Calculated properties

When PtSSe in P63mc is calculated with r²SCAN+rVV10, the theoretical Eg is 0.61 eV.